DFT results

Compound  Symmetry  System  Functional  Remark  Result
hexagonal TiTaAlC  P$\bar{6}$m2, #187  neutral Ne in an interstitial position (Ne$_\text{i}$), pure-element reservoirs, 32-atom supercell  r2SCAN+D3(BJ)+SOC  doubtful: it includes the strain energy of another functional's geometry  ΔE$_f$ 5.34 eV
monoclinic Pd$_3$AgTe  P2$_1$/m, #11  -  r2SCAN+SOC  doubtful: it includes the strain energy of another functional's geometry  E$_{form}$ -0.20 eV atom⁻¹
tetragonal Sr$_3$Mg$_4$Y  P4/mmm, #123  neutral Sr-on-Y antisite defect (Sr$_\text{Y}$), pure-element reservoirs, 32-atom supercell  r²SCAN  -  ΔE$_f$ 0.19 eV
(11$\bar{2}$0)-oriented rhombohedral calcium nitride hydride surface  R$\bar{3}$m, #166  film thickness 3.5 Å  r²SCAN  -  ionization potential (IP) 2.65 eV
orthorhombic zinc tin nitride  Pna2$_1$, #33  -  AM05  doubtful: it includes the strain energy of another functional's geometry  E$_{form}$ -0.10 eV atom⁻¹
monoclinic La$_2$Ni$_3$Pd$_3$Au  Cm, #8  -  r²SCAN  -  V/N 17.4 Å3/atom
(110)-oriented monoclinic Ti$_3$TaNb surface  C2/m, #12  film thickness 12.8 Å  HISS  -  theoretical bandgap 0.00 eV
(100)-oriented tetragonal SrMg$_2$SnSi surface  I4mm, #107  film thickness 9.2 Å  r²SCAN  -  surface energy γ 0.86 J m⁻²
(0001)-oriented hexagonal CaAu$_3$Zn$_3$ surface  P6$_3$/m, #176  film thickness 6.3 Å  HSE12  -  E$_{vac}$ − E$_F$ 3.47 eV
H6CoN2Cl2  Imma  neutral N-on-Cl antisite, 44-atom cell, from the pure elements  MS-PBEl  doubtful: it includes the strain energy of another functional's geometry  ΔE$_f$ 3.76 eV
(001)-oriented tetragonal VPd$_2$NiGe$_2$ surface  P$\bar{4}$m2, #115  film thickness 13.3 Å  r²SCAN  -  theoretical bandgap 0.00 eV
tetragonal TiNb$_2$As  I$\bar{4}$, #82  -  PBEsol  -  lowest optical phonon frequency at Γ (imaginary shown as negative) 54.16 cm-1
Ga8PAs7  Pmm2  neutral As-on-Ga antisite (site 5 of 5), 32-atom cell  DD-RSH-CAM  -  theoretical largest spacing between adjacent energy levels near the Fermi level 0.484 eV; theoretical E$_{LUMO}$ − E$_{HOMO}$ 0.484 eV
NdSF  P4/nmm  (100) surface, 3.9 Å film  PBEsol  -  mean NN distance 2.496 Å; film thickness measured between the outermost atomic centers 2.919 Å; separation of the closest pair of atoms 2.406 Å
HgGa$_2$Se$_2$  -  (010) slab, thickness ≈ 9 Å, indexed as {11-20} in the underlying hexagonal cell, Te substituted for the outermost Se  sX-LDA  -  theoretical bandgap 0.78 eV
(101)-oriented tetragonal Ti$_5$Te$_4$ surface  I4/m, #87  film thickness 10.3 Å  PBEsol  -  surface energy γ 1.35 J m⁻²
(110)-oriented tetragonal YSc$_2$Al surface  P4mm, #99  film thickness 4.7 Å  HSE06  -  density of electronic states g(E) within roughly 0.2 eV on either side of the Fermi level 0.896 states/eV per atom
monoclinic calcium pyrovanadate  C2/m, #12  -  r2SCAN+D3(BJ)  -  average ε$_∞$ 3.510; directionally averaged long-wavelength refractive index 1.874
orthorhombic Ru$_3$AuAl$_4$  Pmmm, #47  Ge incorporated on the Al sublattice (Ge$_\text{Al}$) (next to 6 Al and 8 Ru), 1/16 substitution  HSE06  -  energy of substitution 0.94 eV
tetragonal Ti$_3$Ta$_2$NbRu$_6$  I4/mmm, #139  neutral Nb-on-Ti antisite defect (Nb$_\text{Ti}$) (site 1 of 2), simulation box of 24 atoms  PBEsol  -  density of electronic states g(E) within roughly 0.4 eV on either side of the Fermi level 1.129 states/eV per atom
Hf2Zr2WC5  R3m  -  r²SCAN  -  length of lattice vector a 3.254 Å; lattice parameter c 39.91 Å
monoclinic LiSr$_2$RuO$_6$  P2$_1$/c, #14  -  HSE06  -  density of electronic states g(E) within roughly 0.4 eV on either side of the Fermi level 0.024 states/eV per atom; electron spin polarization in an energy window around E$_F$ 81.66 %; maximum spin magnetic moment on a single atom 0.546 μ_B
(11$\bar{2}$0)-oriented trigonal In$_2$AlNAs$_2$ surface  P3m1, #156  film thickness 3.9 Å  HSEsol  -  theoretical bandgap 2.43 eV
InSb5Se4Te5  -  neutral In-on-Te antisite (site 3 of 5) in a sheet, 30-atom cell, from the pure elements  MS1  doubtful: it includes the strain energy of another functional's geometry  ΔE$_f$ 1.70 eV